First-principles data

With HSE06, we obtain for Fr2Li3Cl5 [C2/m] a mass density of 3.796 g cm⁻³, an average nearest-neighbor distance of 2.610 Å, a unit-cell edge length a of 15.34 Å, a b-axis lattice constant of 4.195 Å, a lattice parameter c of 9.598 Å and a cell angle beta (conventional cell) of 114.2 deg.